At the r2SCAN+rVV10 level, a freestanding (-111)-oriented monoclinic Hf0.5Zr0.5O2 (P21/c) thin film with a thickness of 6 cation layers (Hf and Zr in alternate planes, with 2 H2O taken up on each face, doped with 1 Sr for Hf and 1 O vacancy per 44 Å² cell, dopants in the second cation layer at the face with the higher vacuum level before doping) (remark: this method missed its lab check) shows a segregation energy from the film's middle (negative if favorable) of -0.188 eV per Sr.